Computed values

With r²SCAN, we obtain for Ti4AlSn in C2/m a real permittivity ε′ at 633 nm of 2.4 and an imaginary part of the dielectric constant at a wavelength of 633 nm of 23.

Calculations on Pt3SiSr4 in Pmm2, #25 with r²SCAN yield a real permittivity ε′ at 633 nm of 2.1 and an imaginary part of the dielectric constant at a wavelength of 633 nm of 11.

Calculations on Co3NiZr2 in R-3m, #166 with r²SCAN yield a real permittivity ε′ at 633 nm of -3.9 and an imaginary part of the dielectric constant at a wavelength of 633 nm of 28.

Calculations on Al2Sr3Zn7 in R-3m, #166 with r²SCAN yield a real permittivity ε′ at 633 nm of -13 and an imaginary part of the dielectric constant at a wavelength of 633 nm of 17.

Calculations on AsHgK in P63/mmc, #194 with r2SCAN+rVV10 yield a real permittivity ε′ at 633 nm of 8.7 and an imaginary part of the dielectric constant at a wavelength of 633 nm of 4.9.

Calculations on CuSbSe in Pnma, #62 with r²SCAN yield a real permittivity ε′ at 633 nm of 11 and an imaginary part of the dielectric constant at a wavelength of 633 nm of 11.

Calculations on Ca5GaMg4 in P4/mmm, #123 with r²SCAN yield a real permittivity ε′ at 633 nm of -8.0 and an imaginary part of the dielectric constant at a wavelength of 633 nm of 9.6.

With r²SCAN, we obtain for SrAu4Ga2Al in R-3m a real permittivity ε′ at 633 nm of -6.9 and an imaginary part of the dielectric constant at a wavelength of 633 nm of 22.

Calculations on AlCu6 in R-3, #148 with r²SCAN yield a real permittivity ε′ at 633 nm of -13 and an imaginary part of the dielectric constant at a wavelength of 633 nm of 5.8.

With r²SCAN, we obtain for Au2Ga3Y in C2/m, #12 a real permittivity ε′ at 633 nm of -1.1 and an imaginary part of the dielectric constant at a wavelength of 633 nm of 26.

Calculations on ordered Ga0.25Al0.75 in Pmmm, #47 with r²SCAN yield a real permittivity ε′ at 633 nm of -61 and an imaginary part of the dielectric constant at a wavelength of 633 nm of 27.

With r²SCAN, we obtain for Ca3Au4Sn4 in Immm a real permittivity ε′ at 633 nm of -7.8 and an imaginary part of the dielectric constant at a wavelength of 633 nm of 16.

With r2SCAN+rVV10, we obtain for AgAuBa2P2 in P-6m2, #187 a real permittivity ε′ at 633 nm of 15 and an imaginary part of the dielectric constant at a wavelength of 633 nm of 8.9.

With r²SCAN, we obtain for Sr4Cu3In in Pmm2 a real permittivity ε′ at 633 nm of -8.2 and an imaginary part of the dielectric constant at a wavelength of 633 nm of 8.7.

With r²SCAN, we obtain for La4Zn3 in R-3m, #166 a real permittivity ε′ at 633 nm of -4.2 and an imaginary part of the dielectric constant at a wavelength of 633 nm of 19.

Calculations on Sc2AlSnC in P4/mmm with r²SCAN yield a real permittivity ε′ at 633 nm of 2.9 and an imaginary part of the dielectric constant at a wavelength of 633 nm of 21.